cyclo[C(CH3)(SiI3)CHCHCHCH](ads) → MeCp(ads) + SiI3(ads) on HfSi(210) with Si termination (b < c < a setting); r²SCAN+rVV10//rev-vdW-DF2 (remark: the same calculation in rev-vdW-DF2 missed its lab check; it probably has a faster way to split; further bonds break past the saddle); E_a,app (from the gas-phase reactant): -1.81 eV
Al3 Hf1 [I4/mmm], unsupported 1.41-nm-thick nanosheet with (112) faces, made, TiAl3-type structure, 6-atomic-layer film; r2SCAN (remark: this method missed its lab check on elements' work functions); work function: 3.99 eV
splitting of surface-bound RhCl3 into surface-bound RhCl2 and Cl on the Al/Rh-terminated (110) face of RhAl already carrying 11.9 adsorbed hydrogen atoms per square nanometer, in-plane cell area 1.01 nm²; rev-vdW-DF2; Rh-Cl bond length in the transition state (breaking bond): 2.83 Å; imaginary frequency of the transition state (magnitude, rigid slab): 80 cm-1; Q_ads^TS (Bader, net): -2.12 e; ZPE difference between transition state and initial state: -0.02 eV
a-InZnO (In:Zn = 5:1), In atom (bonded to 5 O; 3.90 Å from the defect) at an O vacancy holding two H (charge 0; as two H on metals; the missing O was bonded to 2 In and 1 Zn; nearest metals Zn at 2.0 Å, In at 2.2 Å, In at 2.5 Å, Zn at 2.7 Å and In at 3.5 Å); r2SCAN (remark: such values missed their lab check, which had only other elements; a learned potential made the glass; includes a lasting rearrangement of the glass); ¹¹⁵In quadrupolar coupling constant C_Q: 214 MHz; EFG asymmetry parameter η: 0.87
bare rutile TiO2(110), ordered monolayer of the thiol C6HF5S (R-SH → RS* + H*, R = pentafluorophenyl, H* on a surface anion), 2.61 molecules per nm², 1 per cell; optB88-vdW on rev-vdW-DF2 geometries (remark: this kind of calculation missed its lab check; sensitive to the slab's thickness; such changes were mostly too negative); ΔΦ (vacuum level shift, no band bending): 0.42 eV
otherwise bare GaN(10-10) surface under +1.5% biaxial strain, reaction CH3* + H* → CH4(g) (recombinative desorption) at two bonded surface atoms (Ga-CH3 and N-H), A = 1.35 nm² per surface cell; transition-state theory on HSE06-D3(BJ)//r²SCAN+rVV10 (remark: r2SCAN+rVV10 missed its lab check on barriers); log₁₀ of the first-order rate constant for barrier crossing at 700 °C, in s⁻¹: 1.3; log₁₀ of the first-order rate constant for barrier crossing at 900 °C, in s⁻¹: 3.4; log₁₀ of the first-order rate constant for barrier crossing at 1100 °C, in s⁻¹: 4.8
Q³ α-cristobalite SiO2(101) surface (4.9 SiOH nm⁻²), band of the Hf-O stretch of OH bonded to Hf (mixed with the bend of OH bonded to Hf; one mode per cell) at the reacting site before the step O-HfCl(OH)2* + H2O → O-Hf(OH)3* + HCl (earlier: HfCl4 binds at O-H and loses Cl as HCl, then H2O replaces the grafted group's Cl with OH, releasing HCl (twice)), in-plane cell area of 1.6 nm²; r²SCAN+rVV10; average bond length for the stretching mode: 1.970 Å; Cartesian force constant of the bonded pair projected onto the bond axis: 18.7 eV/Å²; contribution of the assigned motion to the band: 70 %
Co [P63/mmc], unsupported 1.19-nm-thick nanosheet with (0001) faces, made, 6 layers of atoms, upper face decorated with ordered oxygen adatoms at an areal density of 9.6 nm⁻²; RPBE on rescaled PBEsol geometries; largest local magnetic moment on any atom: 1.78 Bohr magnetons; lowest site magnetic moment (largest moment taken as positive): 0.09 Bohr magnetons; net magnetic moment per 13-atom cell (sum of atomic moments): 20.03 Bohr magnetons